Simulation summary

product complex of the gas-phase protolysis Ti(N(CH3)2)2Cl2 + HCl → Ti(N(CH3)2)Cl3 + HN(CH3)2, singlet state / PBE0-D3(BJ)//ωB97X-D3(BJ) (remark: not checked against measurements) / relative enthalpy at 298 K (vs. separated reactants): -121.7 kJ mol⁻¹
the reactant complex of the gas-phase protolysis RhCl3 + CH3C(O)OH → Rh(CH3C(O)O)Cl2 + HCl, singlet / PW6B95-D3(BJ)//ωB97X-D3(BJ) (remark: not checked against measurements; a ground state's spin is unsure) / relative enthalpy at 298 K (vs. separated reactants): -114.1 kJ mol⁻¹